formula	symmetry	method	remark	highest phonon wavenumber at q = 0 (without LO–TO splitting) [cm⁻¹]
Mg2Zn5STe6	R3m	DFT (PBEsol)	without LO-TO splitting	310